First-principles data

Within r2SCAN, substitutional B on the Si site at the Si-terminated CoSi2(111)/β-Si3N4(0001) coincidence interface (most energetically favourable site, 1 impurity atom per 0.49 nm², cell matching 4:1, misorientation 0°, strain on Si3N4 -1.2%/-1.2%) (remark: an idealized interface, with no sites tried inside the Si3N4) is found to have a distance from the B solute to the nearest Co atom of 2.02 Å, a distance from the B solute to the nearest Si atom of 2.16 Å, a Q_Bader(B solute) of -0.54 e and a boron solute atomic volume from Voronoi analysis of 10.1 Å3.